{"compound": "monoclinic AlGa2AsTe3", "space_group": "Cm, No. 8", "system": "(010) surface, 10.2 Å film", "method": "HSE", "mean nearest-neighbour (NN) spacing [Å]": 2.506, "geometric slab thickness excluding atomic radii [Å]": 10.02, "shortest nearest-neighbor distance [Å]": 2.400}
{"compound": "rhombohedral ordered In0.8Ga0.2As", "space_group": "R3m, No. 160", "system": "(11-20) surface, 6.4 Å film", "method": "r²SCAN", "mean nearest-neighbour (NN) spacing [Å]": 2.575, "geometric slab thickness excluding atomic radii [Å]": 4.845, "shortest nearest-neighbor distance [Å]": 2.420}
{"compound": "orthorhombic Ga2BaGe2", "space_group": "Cmcm, No. 63", "system": "(110) surface, 12.2 Å film", "method": "r²SCAN", "mean nearest-neighbour (NN) spacing [Å]": 2.667, "geometric slab thickness excluding atomic radii [Å]": 11.13, "shortest nearest-neighbor distance [Å]": 2.467}
{"compound": "ZrCoNiSn", "space_group": "F-43m", "system": "(110) surface, 8.8 Å film", "method": "r²SCAN", "mean nearest-neighbour (NN) spacing [Å]": 2.561, "geometric slab thickness excluding atomic radii [Å]": 6.841, "shortest nearest-neighbor distance [Å]": 2.496}
{"compound": "LaRhAl2", "space_group": "Cmcm", "system": "(110) surface, 11.8 Å film", "method": "r²SCAN", "mean nearest-neighbour (NN) spacing [Å]": 2.588, "geometric slab thickness excluding atomic radii [Å]": 10.22, "shortest nearest-neighbor distance [Å]": 2.497}
{"compound": "trigonal Cd6SSe5", "space_group": "P31m, No. 157", "system": "(10-10) surface, 6.4 Å film", "method": "HSE", "mean nearest-neighbour (NN) spacing [Å]": 2.582, "geometric slab thickness excluding atomic radii [Å]": 4.599, "shortest nearest-neighbor distance [Å]": 2.555}
{"compound": "rhombohedral Pd3Ir2", "space_group": "R-3m, No. 166", "system": "(10-11) surface, 9.4 Å film", "method": "r²SCAN", "mean nearest-neighbour (NN) spacing [Å]": 2.651, "geometric slab thickness excluding atomic radii [Å]": 8.864, "shortest nearest-neighbor distance [Å]": 2.557}
{"compound": "tetragonal Pb2Lu", "space_group": "I4/mmm, No. 139", "system": "(101) surface, 10.9 Å film", "method": "r²SCAN", "mean nearest-neighbour (NN) spacing [Å]": 3.225, "geometric slab thickness excluding atomic radii [Å]": 9.430, "shortest nearest-neighbor distance [Å]": 3.181}
{"compound": "monoclinic ZrTe2", "space_group": "C2/m, No. 12", "system": "(010) surface, 5.8 Å film", "method": "r²SCAN", "mean nearest-neighbour (NN) spacing [Å]": 2.891, "geometric slab thickness excluding atomic radii [Å]": 4.476, "shortest nearest-neighbor distance [Å]": 2.810}
{"compound": "ScGe3", "space_group": "Cmcm", "system": "(001) surface, 5.7 Å film", "method": "r²SCAN", "mean nearest-neighbour (NN) spacing [Å]": 2.575, "geometric slab thickness excluding atomic radii [Å]": 4.092, "shortest nearest-neighbor distance [Å]": 2.431}
{"compound": "HfSTe", "space_group": "P21/m", "system": "sheet, 1 layer", "method": "r2SCAN+D3(BJ)", "mean nearest-neighbour (NN) spacing [Å]": 2.645, "vertical height h between the lowest and highest atoms [Å]": 3.637, "lattice constant a [Å]": 3.815, "unit-cell edge length b [Å]": 6.551}
{"compound": "tetragonal SnAu2Sr3", "space_group": "P4/mmm, No. 123", "system": "(101) surface, 3.6 Å film", "method": "r²SCAN", "mean nearest-neighbour (NN) spacing [Å]": 3.103, "geometric slab thickness excluding atomic radii [Å]": 3.035, "shortest nearest-neighbor distance [Å]": 3.060}